DFT results

1. Te₂SO₇ in Pmn2₁, orthorhombic: r2SCAN meta-GGA high-frequency dielectric constant 3.80
2. Ag₂IF·H₂O in P2₁, monoclinic: r2SCAN meta-GGA high-frequency dielectric constant 4.56
3. BiH₃F₆ in R3, rhombohedral: HSE06 hybrid DFT high-frequency dielectric constant 2.11, lowest zone-center optical phonon frequency 86 cm⁻¹, highest optical phonon frequency for q → 0 including the nonanalytic term 2953 cm⁻¹
4. KAcO₂ in R3̄m, rhombohedral: r2SCAN meta-GGA high-frequency dielectric constant 3.37, minimum optical vibrational frequency 80 cm⁻¹, highest optical phonon frequency for q → 0 including the nonanalytic term 462 cm⁻¹, frequency ω for in-phase motion of potassium and its periodic copies 118 cm⁻¹